gallium nitride (GaN), osmium substitutional on gallium (OsGa), charge +2, spin 1/2, about Cs symmetry, nucleus: Ga with 4 N at 1.91 to 2.05 Å, 3.21 Å from the atom with the most spin, mean of 2 alike; DD-PBE0 on HSE06 geometries; ⁶⁹Ga quadrupole coupling constant 33.7 MHz; Voronoi spin population of the atom 0.012 electrons